Computed values

r2SCAN+rVV10 gives the band of the O-H stretch of hydrogen-bonded OH bonded to three Mg (the lower in wavenumber of 2 such; one mode per cell) at the reacting site after the step O-H* + Hf(NMe2)4 → O-Hf(NMe2)3* + HNMe2 on hydroxylated MgO(111) at a bridging-OH coverage of 13.1 per nm² (cell covering 0.9 square nanometres) (remark: not checked against measurements; the product may have lower forms) an IR intensity per cell with the field normal to the surface of 160 km/mol.

rev-vdW-DF2//r2SCAN+rVV10 gives the reaction Ga(acnac)* + F* + Hacnac(g) → Ga(acnac)2* + HF(g) (acnac = 4-iminopent-2-en-2-olate) at a top Ga atom (originally bonded to 5 F) on fivefold site on the (01-12) surface of GaF3 (simulation cell with a 2.01 nm² cross-section parallel to the surface) (remark: not checked against measurements; a state may be metastable) a reaction energy of the ligand's uptake of 0.51 eV.

r2SCAN with HSE06 band edges gives zirconium replacing aluminum (Zr(Al)) in ordered Ga0.75Al0.25P (No. 215) (ordered alloy) (remark: this method missed its lab check on levels) a zero-phonon energy for hole capture at a centre of charge 0 of 1.46 eV, a Franck–Condon shift for hole capture at charge 0 of 0.10 eV and an emission FWHM at room temperature for hole capture in charge state 0 of 0.17 eV.

r2SCAN meta-GGA predicts that hafnium replacing titanium (Hf(Ti)) in titanium carbide (No. 225) has a partial charge on hafnium from Bader analysis of 2.01 e, a magnetic moment on the Hf atom of 0 Bohr magnetons and a shortest Hf-C interatomic distance of 2.22 Å.